Simulation summary

- substitutional Ag on one Si site 3.1 Å below the Si-terminated PtSi(011) surface, b < a < c setting: rev-vdW-DF2 Ag z-coordinate relative to the top atoms of the clean slab (positive towards vacuum) -2.96 Å, off-centre displacement of the silver atom 0.10 Å, distance from the silver atom to its nearest platinum neighbor 2.66 Å, distance from the silver atom to its nearest silicon neighbor 2.86 Å, Bader charge on Ag 0.09 e, maximum host-atom displacement 0.39 Å